First-principles data

LiZn2InTe4 in Pmn21, Na on the Zn site / the study of a defect (r2SCAN, against HSE06's band edges, with one trapped carrier's self-interaction removed) / defect's formation energy in mid-gap, under the growth that favours it 0.33 eV